Computed values

We ran LDA on PtNiSi2 (Pmn21) (remark: doubtful: it includes the strain energy of another functional's geometry) and found that its formation energy per atom is -0.63 eV/atom.
When CoMnS2 (#166) (-2% uniaxial deformation along [0001]) is calculated with GGA-PBEsol, the mean atomic volume is 13.4 Å³ per atom.
We ran SevenNet-0 (machine-learned potential) on Ge3Ni3PdSi (#6) and found that its mean atomic volume is 14.0 Å³ per atom.
We ran PBE+D3 on Cd4Se3Te3Zn2 (#8) and found that its hole conductivity effective mass (directional harmonic mean) is 0.157 m₀.
We ran r²SCAN on C3HfMoTa (#156) (+3% shear, axes [1-100] and [11-20]) and found that its mean density of states in a window of roughly ±0.2 eV centred on E_F is 0.384 states/eV per atom, its elastic strain energy is 6.453 meV atom⁻¹ and its shear component of the stress tensor is 6.045 GPa.
When ordered In0.75Ga0.25Se0.75S0.25 (#156) (under 2 GPa) is calculated with PBE+D3(BJ), the lattice parameter a is 3.872 Å, the c lattice constant is 15.83 Å, the calculated density is 5.520 g cm⁻³, the nearest-neighbor distance averaged over all atoms is 2.562 Å, the minimum first-shell distance around Se is 2.499 Å and the maximum first-shell bond length around selenium is 2.619 Å.
We ran GGA-PBE on HfZrGeSnO8 (I-4) and found that its CBM effective mass is 0.53 m₀.
Measurements on BaS (Fm-3m) find a static permittivity of 11.3. We ran LDA on rock-salt BaS (Fm-3m) and found that its ε_s is 14.1.
When FeO6Sr2Ti (#225) (cell parameters taken from Sr2RuFeO6) is calculated with HSE06, the maximum local spin moment is 3.632 μB.
When AlB2-type B2Hf is calculated with GGA-PBEsol (remark: without LO-TO splitting), the highest-frequency Γ mode without LO–TO splitting is 828 cm^-1.
When NaLiGe2 (C2) is calculated with GGA-PBE, the mean density of states in a window of roughly ±0.4 eV centred on E_F is 0.330 states/eV per atom.
When Ge5PbSn2 (#160) is calculated with r²SCAN, the mean density of states in a window of roughly ±0.2 eV centred on E_F is 0.139 states/eV per atom.